1. WTaSe₃Te (P3m1), uniaxially strained by -2.4% along [112̄0]: optB86b-vdW volume 22.2 Å³/atom
2. Hg₂PH (R3m), in the Hg₂PF lattice: optB88-vdW density of states within about 0.2 eV of the Fermi level 0.369 states/eV per atom, mean Fermi velocity 4.584 10⁵ m/s
3. NbTeSe, two-dimensional crystal: DFT-r2SCAN (remark: doubtful) work function 5.17 eV
4. TaNb₂C₃ (P3m1), in the TaNb₂N₃ lattice: DFT-PBEsol calculated band gap 0.00 eV
5. Hf4Ni7Ge6 (Im-3m), +4.5% biaxial strain in the (001) plane: SCAN density of states within about 0.4 eV of the Fermi level 0.670 states/eV per atom
6. Al₃As₂Sb (I4̄m2): HSE06@PBE calculated smallest direct gap 1.888 eV
7. GeBi2Sb2I2 (R-3m): vdW-DF-cx (remark: doubtful: the gap is so narrow that the bands may be inverted) hole mass (harmonic mean over directions) 0.040 m_e
8. CsAgMoS₄ (F4̄3m): SCAN mean electron mass 1.46 m_e
9. BaAg₂SnS₄ (I222), shear strain of +2.25% between the [100] and [010] directions: DFT-PBE mean distance to the nearest neighbour 2.550 Å, shortest distance from S to its first shell of neighbours 2.428 Å, longest distance from S to its first shell of neighbours 2.463 Å
10. Co2Ti2NiCuAl6 (Pmm2): MACE-MPA-0 (machine-learned potential) lowest optical phonon at the zone centre (negative if imaginary) 81.51 cm⁻¹
11. Ga₂Ru (P4/mmm): DFT-PBEsol density of states within about 0.2 eV of the Fermi level 0.357 states/eV per atom, mean Fermi velocity 8.603 10⁵ m/s
12. CoRuAl (F-43m): LAK (remark: doubtful) density of states within about 0.2 eV of the Fermi level 0.608 states/eV per atom, spin polarisation near the Fermi level -58.51 %